| Compound | Case | Method | Remark | Result |
|---|---|---|---|---|
| Mn-for-W substitution at the coincidence interface of Si-terminated 3C-SiC(111) on tetragonal WSi₂(110) | area per solute 0.71 nm², supercell with 4:9 surface cells, rotation angle 0.2°, in-plane strains in SiC of -1.7% and -2.5% | RPBE | not checked against measurements; an idealized interface, with no sites tried inside the SiC | solute binding energy at the most stable site relative to a substitutional site in bulk WSi₂, negative if bound -1.02 eV |
| W-site Co at the symmetric tilt grain boundary with (114) boundary plane and [1-10] tilt axis in C11b WSi₂ | W substitutional site, 2.5 Å off the boundary plane, 1 solute/0.82 nm² | DFT-r2SCAN | not checked against measurements | energy of the segregated solute minus that of the solute on a substitutional site in bulk WSi₂ -0.48 eV |